Compound & System & Theory & Remark & Result \\
\hline
sulfur segregated at the Rh(111)∥Ti(0001) coincidence interface & area per solute 1.00 nm², surface cell ratio 16:13, relative rotation 13.9°, residual Ti strain 1.6% / 1.6% & RPBE & the same calculation in r2SCAN missed its lab check; an idealized interface, with no sites tried inside the Ti; a lower, rearranged form isn't counted; the conductor would break within itself first & Δ(2γ_int) per solute atom in the Rice-Wang model, solute on the Ti fracture surface (negative = embrittling) -3.42 eV \\
F-substituted α-quartz SiO$_{2}$(0001) (3.5 O nm⁻² removed from the clean siloxane surface, 2 F added per O removed) & 1.44 nm² supercell & RPBE//r2SCAN+rVV10 & a rebuilt layer, which a real surface needn't reach & surface-modification-induced change in vacuum level relative to the electrostatic potential at the slab center 0.55 eV \\